Computed values

initially bare Si(100), with buckled dimers (p(2×2)), after adding 13.5 F per nm², one impact of a neutral 25 eV Ar atom, incident along the normal, on a line that passes 1.99 Å from F 0.9 Å above the top and 1.23 Å from F 0.2 Å below the top, slab at 0 K, depths below the host's highest atom, negative above it; r2SCAN molecular dynamics (remark: one trajectory, not a mean); change in potential energy ΔU at t = 32.7 fs: 4.46 eV; change in potential energy ΔU at t = 40.5 fs: 6.20 eV; change in potential energy ΔU at t = 89.6 fs: 15.95 eV; change in potential energy ΔU at t = 161.6 fs: 14.25 eV; change in potential energy ΔU at t = 215.6 fs: 12.71 eV; change in potential energy ΔU at t = 269.6 fs: 12.76 eV